Mn$_5$Ge in Cmmm, (100) face, thickness t = 5.6 Å / PBEsol (remark: doubtful) / vacuum work function: 4.9 eV